Computed values

With r²SCAN, we obtain for Ca2Rh3PtSi4 (space group P-4m2) an E_form of -0.95 eV atom⁻¹.